Simulation summary

When Ag₂As₂CdHgS₆ [P1] is calculated with PET-OMat-S (machine-learned potential), the GH is 13.20 GPa, the Hill-averaged Young's modulus is 34.00 GPa, the highest Gamma-point phonon wavenumber of the calculated cell is 355.9 cm⁻¹, the mixing energy relative to AgHgAsS₃ and AgCdAsS₃ in the Cc structure is 0.598 meV atom⁻¹, the Hill-averaged Poisson ratio is 0.287 and the longitudinal sound velocity vl (polycrystalline) is 2.945 km/s.
We ran LDA on AgBr₂Cu [P4̄m2] and found that its GH is 6.99 GPa, its Hill-averaged Young's modulus is 20.06 GPa, its Hill-averaged Poisson ratio is 0.436, its longitudinal sound velocity vl (polycrystalline) is 3.269 km/s, its shear sound speed (polycrystalline) is 1.103 km/s and its elastic-constant Debye temperature TD is 129.6 K.